Calculated properties

vdW-DF2 gives H2 adsorbed on Ir(111), with a quarter layer of O in fcc hollows (2×2) (coverage 0.98 per nm², reacted: split into 2 × H (on Ir), 1 H-H bond opened) a min. d(H–Ir), adsorbate H to surface Ir of 1.60 Å.